First-principles data

[HSE06] wurtzite aluminum nitride [P6₃mc], aluminum vacancy neighboring a substitutional yttrium impurity at the aluminum site (V(Al)–Y(Al)), charge -1, spin 1, about Cs symmetry, nucleus: N with 2 Al at 1.78 to 1.79 Å and 1 Y at 2.10 Å, 3.16 Å from the atom with the most spin: ¹⁴N principal hyperfine coupling constant (smallest in magnitude) = 5.41 MHz, ¹⁴N principal hyperfine coupling constant (middle by magnitude) = 6.12 MHz, ¹⁴N HFC tensor principal value of greatest magnitude = 21.5 MHz, core polarisation term of the ¹⁴N isotropic HFCC = -5.49 MHz